[r2SCAN meta-GGA] Zr_i in amorphous Si3N4, q = +3, ensemble mean over amorphous models, lowest-energy site in each (remark: this method missed its lab check; a learned potential made the glass; the guest binds to a flaw of the glass in some cells): d_NN of Zr = 2.06 Å